DFT results

[PBEsol] rhombohedral SrPtO3 in R-3, rhombohedral: formation energy from the elements = -1.52 eV/atom
[r2SCAN] monoclinic PdAu3Cu3Sn5 in Cm, monoclinic, neutral Au_Sn (site 2 of 5), 36-atom simulation cell, with respect to the elemental phases (remark: doubtful): E_f = 0.64 eV
[r2SCAN+SOC] (100) orthorhombic Rh2Pt surface in Pnma, orthorhombic, 8.1 Å thin film (remark: doubtful: it includes the strain energy of another functional's geometry): surface formation energy = 2.48 J/m²
[PBEsol] monoclinic SrCO3 (strontium carbonate) in P2_1/m, monoclinic, (010) surface plane, 7.6 Å thin film: calculated VBM–CBM gap = 4.02 eV
[r2SCAN] tetragonal Ta5GaSi2 in I4/mcm, tetragonal: cell parameter a = 6.574 angstrom, lattice constant c = 11.90 angstrom
[PBEsol] tetragonal CsCl2 in I4/mmm, tetragonal, neutral H_i, 30-atom supercell, Cl-rich conditions: E_f = 2.28 eV
[N12] trigonal Y3Sb2Se in P-3m1, trigonal: density of states within about 0.2 eV of the Fermi energy = 0.334 states/eV per atom
[vdW-DF-C09] (110) tetragonal MgPd5Ag4 surface in P4/mmm, tetragonal, 8.9 Å thin film: electron work function = 4.67 eV
[PBEsol] trigonal Mo2C (dimolybdenum carbide) in P-31m, trigonal, N_C (site 1 of 2), 1 in every 9 substituted: ΔE_sub = -0.81 eV
[rev-vdW-DF2] (001) tetragonal La2IrRhB2N2 surface in P-4m2, tetragonal, 15.0 Å thin film: density of states within about 0.2 eV of the Fermi energy = 0.256 states/eV per atom
[PBEsol] (100) tetragonal NiAg2Zn5 surface in I4/mmm, tetragonal, 8.0 Å thin film (remark: doubtful): density of states within about 0.2 eV of the Fermi energy = 0.294 states/eV per atom
[HSE06] elpasolite Cs2NaSbCl6: calculated maximum gap around the Fermi energy = 3.888 eV, calculated energy gap between occupied and unoccupied states = 3.888 eV
[RS-DDH] monoclinic Y2I2Cl in C2/m, monoclinic, Hf_Y (next to 1 Cl), 1 in every 12 substituted: calculated maximum gap around the Fermi energy = 1.070 eV, calculated energy gap between occupied and unoccupied states = 1.070 eV, total spin magnetic moment of the cell = 1 μ_B, maximum site-projected spin moment = 0.449 μ_B
[PBEsol] triclinic Pb7SnSe3Te5 in P1, triclinic, Sb_Pb (site 2 of 7), 1 in every 14 substituted: ΔE_sub = 1.16 eV
[r2SCAN-L] cubic Rb2CdZnF6 in Fm-3m, cubic, Hg_Cd, 1 in every 4 substituted: strong-absorption onset (α = 10 μm⁻¹) = 4.712 eV, optical reflectance for 589 nm light = 5.170 %, n(589 nm) = 1.589, optical constant k at λ = 589 nm = 0.000, n(193 nm) = 1.617, optical constant k at λ = 193 nm = 0.580
[LDA] orthorhombic TaW3S4Se4 in Pmm2, orthorhombic, neutral V_Se (next to 3 W), calculated in a cell of 24 atoms: density of states within about 0.4 eV of the Fermi energy = 0.360 states/eV per atom
[PBEsol] cubic HfMn4Al in F-43m, cubic, neutral V_Hf, calculated in a cell of 24 atoms: average outward displacement of the defect's nearest neighbors = -0.056 angstrom, maximum host-atom displacement Δr_max = 0.132 angstrom
[PBEsol+U] spinel GeCu2O4, P_O, 1 in every 16 substituted (remark: doubtful: the moment doesn't fit the electron count, so bands are partly filled on this k-mesh): total spin magnetic moment of the cell = 0.655 μ_B, maximum site-projected spin moment = 0.683 μ_B
[vdW-DF2] CuAsSe in Pnma, (100) surface, 5.8 Å film (remark: doubtful: it includes the strain energy of another functional's geometry): surface formation energy = 0.36 J/m²
[HISS] orthorhombic AgInTiS3 in Cmcm, orthorhombic: calculated min. direct gap = 0.601 eV, hole effective mass (harmonic mean over directions) = 0.210 m_0
[r2SCAN] lacroixite (NaAlPO4F), Si_P, 1 in every 4 substituted: total spin magnetic moment of the cell = 1 μ_B, maximum site-projected spin moment = 0.278 μ_B
[HSE06] chalcopyrite zinc germanium arsenide in I-42d, tetragonal, W_Zn, 1 in every 8 substituted (remark: doubtful: it includes the strain energy of another functional's geometry): ΔE_sub = 3.47 eV
[LDA] (100) tetragonal AgIn5Sb surface in I4mm, tetragonal, 8.2 Å thin film (remark: doubtful: the cells may differ in a second way, such as a distortion that only some of them made, so their differences needn't come from the stated change): density of states within about 0.2 eV of the Fermi energy = 0.488 states/eV per atom
[PBEsol] triclinic Hf5In2 in P-1, triclinic, Zn_In, 1 in every 8 substituted: density of states within about 0.4 eV of the Fermi energy = 0.952 states/eV per atom